With DFT-PBEsol, we obtain for cubic osmium diselenide (OsSe2) (space group No. 205) (remark: without LO-TO splitting) a top optical phonon of 276 cm⁻¹.
Calculations on cubic lanthanum dihydride (+2% biaxial strain parallel to (001)) with SevenNet-0 (machine-learned potential) (remark: without LO-TO splitting) yield a top optical phonon of 684 cm⁻¹.